According to DFT (r2SCAN), Pd9Sn2Sb [P4/mmm] has a R(450 nm) of 63 %, a R(550 nm) of 66 %, a R(633 nm) of 68 % and a R(650 nm) of 67 %.

At the DFT (r2SCAN) level, MgCr2Ir3 [P4/mmm] shows a R(450 nm) of 58 %, a R(550 nm) of 61 %, a R(633 nm) of 66 % and a R(650 nm) of 67 %.

According to DFT (r2SCAN), Sr3CaCu [Pm-3m] has a R(450 nm) of 53 %, a R(550 nm) of 69 %, a R(633 nm) of 75 % and a R(650 nm) of 74 %.

According to DFT (r2SCAN), monoclinic Sr₂PdSn₃ [Cm, monoclinic] has a R(450 nm) of 52 %, a R(550 nm) of 54 %, a R(633 nm) of 52 % and a R(650 nm) of 52 %.

According to DFT (r2SCAN), hexagonal Ti₄ZnC₂Sb [P6̄m2, hexagonal] has a R(450 nm) of 41 %, a R(550 nm) of 46 %, a R(633 nm) of 57 % and a R(650 nm) of 59 %.

According to DFT (r2SCAN), cubic LaYAgAu [F4̄3m, cubic] has a R(450 nm) of 52 %, a R(550 nm) of 39 %, a R(633 nm) of 51 % and a R(650 nm) of 53 %.

According to DFT (r2SCAN), Mg4Pt [Pbam] has a R(450 nm) of 71 %, a R(550 nm) of 79 %, a R(633 nm) of 80 % and a R(650 nm) of 80 %.

According to DFT (r2SCAN), trigonal Hf₃TiAs₂P₂ [P3m1, trigonal] has a R(450 nm) of 45 %, a R(550 nm) of 47 %, a R(633 nm) of 48 % and a R(650 nm) of 49 %.